Simulation summary

low-density amorphous InGaZnO₄ (4.75 g/cm³) with one O atom replaced by Cl, charge -1, as a chloride ion, with two electrons trapped near it, with Cl bonded to In at 2.46 Å / r2SCAN (remark: a learned potential made the glass; the ion has left its site, so it's more like an interstitial near a neutral vacancy) / highest defect-mode frequency in the harmonic, fixed-host approximation: 248 cm-1 / net Bader charge of that chlorine atom: -0.68 e
OH-terminated amorphous SiO₂ (4.1 OH nm⁻²), reaction O-H* + MoCl5 → O-MoCl4* + HCl at a full inhibitor layer of tris(dimethylamino)(methyl)silane (bound by SiMe(NMe2)3 + H* → SiC5H15N2* + C2H7N; 1.4 per nm²), surface cell area 1.45 nm² / optB88-vdW//r2SCAN+rVV10 (remark: not checked against measurements; from a constrained structure, not a true saddle; one patch of a glass that a learned potential made; the adsorbed precursor is ionized, so this holds only at about one per cell; the slab has a lower form) / ETS − EIS, with the adsorbed state as initial state (IS): 0.67 eV